Calculated properties

Calculations on Na3BO3 (sodium orthoborate) (P21/c, monoclinic) with DFT (PBEsol) yield a ΔEf of -2.0 eV per atom.
With r2SCAN meta-GGA, we obtain for LiMg2TcN4 (I-42m, tetragonal) a ΔEf of -0.7 eV per atom.
Calculations on BaSn2 (P-3m1, trigonal) with r2SCAN meta-GGA yield a ΔEf of -0.7 eV per atom.
With r2SCAN meta-GGA, we obtain for KLi2ThP2 (R-3m, rhombohedral) a ΔEf of -1.0 eV per atom.
With r2SCAN meta-GGA, we obtain for RbTlI4 (I4mm, tetragonal) a ΔEf of -0.8 eV per atom.
Calculations on LiCrSn2Se6 (P-31m, trigonal) with r²SCAN+rVV10 yield a ΔEf of -0.7 eV per atom.
Calculations on Ag3F2 (Immm) with r2SCAN meta-GGA yield a ΔEf of -0.9 eV per atom.
Calculations on Cs2Cd3PbBi4 (P-4m2, tetragonal) with r2SCAN meta-GGA yield a ΔEf of -0.3 eV per atom.
With r2SCAN meta-GGA, we obtain for U2Os3Ga (P63/mmc, hexagonal) a ΔEf of -0.2 eV per atom.
With DFT (PBEsol), we obtain for Na20Sr6P3 (P-3, trigonal) a ΔEf of -0.3 eV per atom.
With r2SCAN meta-GGA, we obtain for KNa2Cu3As2 (R-3m) a ΔEf of -0.4 eV per atom.
Calculations on NeCaF2 (Fm-3m, cubic) with r2SCAN meta-GGA yield a ΔEf of -3.0 eV per atom.
With r2SCAN meta-GGA, we obtain for MgHfS2 (P63/mmc) a ΔEf of -1.5 eV per atom.
Calculations on ordered Cs0.25Rb0.75TaO3 (R3m, rhombohedral) with r2SCAN meta-GGA yield a ΔEf of -2.8 eV per atom.
With r2SCAN meta-GGA, we obtain for TcRh2 (R-3m, rhombohedral) a ΔEf of -0.1 eV per atom.
Calculations on Sc2Be3P4 (P63mc, hexagonal) with r2SCAN meta-GGA yield a ΔEf of -0.9 eV per atom.
Calculations on CaTiN2 (P4/nmm) with r2SCAN meta-GGA yield a ΔEf of -1.6 eV per atom.
With r2SCAN meta-GGA, we obtain for PdV2O6 (P-1) a ΔEf of -2.0 eV per atom.
Calculations on ScTiC2 (R-3m) with r2SCAN meta-GGA yield a ΔEf of -0.6 eV per atom.
With r2SCAN meta-GGA, we obtain for RhIrP (P42/mmc, tetragonal) a ΔEf of -0.7 eV per atom.
Calculations on TaSi2 (tantalum disilicide) (I4/mmm, tetragonal) with r²SCAN+rVV10 yield a ΔEf of -0.4 eV per atom. Experiment gives TaSi2 (hexagonal, P6222) a formation enthalpy of -119.3 kJ/mol.
Calculations on K3Tl3As2 (P-62m, hexagonal) with r²SCAN+rVV10 yield a ΔEf of -0.3 eV per atom.
Calculations on Sr2In (P63/mmc, hexagonal) with r2SCAN meta-GGA yield a ΔEf of -0.4 eV per atom.
Calculations on KLiBeF4 (R3, rhombohedral) with r²SCAN+rVV10 yield a ΔEf of -3.3 eV per atom.
Calculations on Sc2WO6 (P21212, orthorhombic) with r2SCAN meta-GGA yield a ΔEf of -3.2 eV per atom.
With r2SCAN meta-GGA, we obtain for ZnIn2S4 (zinc indium sulfide) (P21/m, monoclinic) a ΔEf of -0.8 eV per atom.
Calculations on Na4Si5O12 (Ima2, orthorhombic) with r²SCAN+rVV10 yield a ΔEf of -2.8 eV per atom.
With r2SCAN meta-GGA, we obtain for Ca2Mg5Si4 (Immm) a ΔEf of -0.3 eV per atom.
With r²SCAN+rVV10, we obtain for HgIn4P4S (R3m, rhombohedral) a ΔEf of -0.3 eV per atom.
With r²SCAN+rVV10, we obtain for AcGeSb (Cmcm, orthorhombic) a ΔEf of -0.9 eV per atom.
With r²SCAN+rVV10, we obtain for Rb4BeP2 (R-3m, rhombohedral) a ΔEf of -0.5 eV per atom.
With r2SCAN meta-GGA, we obtain for CaGa3 (Pm-3m, cubic) a ΔEf of -0.3 eV per atom.